First-principles data

wurtzite GaN (P63mc), Au on Ga's site, net spin 2 μB at charge 0 and 1 μB at charge -1 by DD-r²SCAN (remark: such values missed their lab check) -> E_rel (q = 0, from the q = -1 geometry) 0.45 eV, Huang–Rhys factor in charge state 0, starting from the geometry of charge state -1 17, effective mode energy in charge state 0, one-dimensional 0/-1 configuration coordinate 19 meV, E_rel (q = -1, from the q = 0 geometry) 0.46 eV, Huang–Rhys factor in charge state -1, starting from the geometry of charge state 0 17, effective mode energy in charge state -1, one-dimensional 0/-1 configuration coordinate 20 meV
monoclinic hafnium(IV) oxide, point defect Ag_Hf, net spin 1 μB at charge +2 and 0 μB at charge +1, in a metastable form at charge +1 by HSE (remark: from an extrapolated curve; such values missed their lab check) -> E_rel (q = +2, from the q = +1 geometry) 0.95 eV, Huang–Rhys factor in charge state +2, starting from the geometry of charge state +1 28
β-Si3N4 (P63/m), interstitial Si, net spin 0 μB at charge -2 and 1 μB at charge -3 by r²SCAN (remark: a lower electronic state was found; from an extrapolated curve; such values missed their lab check) -> E_rel (q = -3, from the q = -2 geometry) 0.49 eV
beta-Ga2O3 (C2/m), C on O's site, on the O site with 3 Ga neighbours at a mean 1.87 Å, net spin 0 μB at charge +2 and 1 μB at charge +1, in a metastable form at charge +2 by HISS (remark: one charge is never the lowest (negative U); a lower electronic state was found; such values missed their lab check) -> E_rel (q = +2, from the q = +1 geometry) 1.61 eV, Huang–Rhys factor in charge state +2, starting from the geometry of charge state +1 44, effective mode energy in charge state +2, one-dimensional +2/+1 configuration coordinate 32 meV, E_rel (q = +1, from the q = +2 geometry) 1.73 eV, Huang–Rhys factor in charge state +1, starting from the geometry of charge state +2 46, effective mode energy in charge state +1, one-dimensional +2/+1 configuration coordinate 34 meV
4H-carborundum (P63mc), point defect N_i, net spin 1 μB at charge +2 and 0 μB at charge +1 by DD-r²SCAN (remark: such values missed their lab check) -> E_rel (q = +2, from the q = +1 geometry) 0.50 eV, Huang–Rhys factor in charge state +2, starting from the geometry of charge state +1 6.9, effective mode energy in charge state +2, one-dimensional +2/+1 configuration coordinate 65 meV, E_rel (q = +1, from the q = +2 geometry) 0.55 eV, Huang–Rhys factor in charge state +1, starting from the geometry of charge state +2 7.2, effective mode energy in charge state +1, one-dimensional +2/+1 configuration coordinate 72 meV
diamond cubic Si (Fd-3m), Sn on Si's site next to a vacancy of Si, net spin 1 μB at charge -1 and 0 μB at charge -2 by r²SCAN (remark: it has rearranged away from the named sites; one charge would lose its carrier to a band; such values missed their lab check) -> E_rel (q = -1, from the q = -2 geometry) 0.03 eV, Huang–Rhys factor in charge state -1, starting from the geometry of charge state -2 1.0, effective mode energy in charge state -1, one-dimensional -1/-2 configuration coordinate 27 meV, E_rel (q = -2, from the q = -1 geometry) 0.03 eV, Huang–Rhys factor in charge state -2, starting from the geometry of charge state -1 1.1, effective mode energy in charge state -2, one-dimensional -1/-2 configuration coordinate 29 meV
alpha-aluminum(III) oxide (R-3c), point defect Ir_Al, net spin 1 μB at charge +1 and 0 μB at charge 0 by r²SCAN (remark: such values missed their lab check) -> E_rel (q = +1, from the q = 0 geometry) 0.94 eV, Huang–Rhys factor in charge state +1, starting from the geometry of charge state 0 11, effective mode energy in charge state +1, one-dimensional +1/0 configuration coordinate 79 meV, E_rel (q = 0, from the q = +1 geometry) 0.96 eV, Huang–Rhys factor in charge state 0, starting from the geometry of charge state +1 11, effective mode energy in charge state 0, one-dimensional +1/0 configuration coordinate 79 meV
alpha-quartz silicon(IV) oxide (P3221), point defect Os_Si, net spin 2 μB at charge 0 and 3 μB at charge -1, in a metastable form at charge 0 by DD-r²SCAN (remark: a lower electronic state was found; such values missed their lab check) -> E_rel (q = 0, from the q = -1 geometry) 1.47 eV, Huang–Rhys factor in charge state 0, starting from the geometry of charge state -1 39, effective mode energy in charge state 0, one-dimensional 0/-1 configuration coordinate 31 meV, E_rel (q = -1, from the q = 0 geometry) 1.53 eV, Huang–Rhys factor in charge state -1, starting from the geometry of charge state 0 39, effective mode energy in charge state -1, one-dimensional 0/-1 configuration coordinate 33 meV
indium gallium zinc oxide (P2/m), point defect N_O, with its cations ordered, on the O site with 2 Ga + 2 Zn neighbours at a mean 2.03 Å, net spin 2 μB at charge +1 and 1 μB at charge 0, in a metastable form at charge +1 by DD-r²SCAN (remark: one charge is never the lowest (negative U); such values missed their lab check) -> E_rel (q = +1, from the q = 0 geometry) 0.79 eV, Huang–Rhys factor in charge state +1, starting from the geometry of charge state 0 24, effective mode energy in charge state +1, one-dimensional +1/0 configuration coordinate 26 meV, E_rel (q = 0, from the q = +1 geometry) 1.08 eV, Huang–Rhys factor in charge state 0, starting from the geometry of charge state +1 30, effective mode energy in charge state 0, one-dimensional +1/0 configuration coordinate 32 meV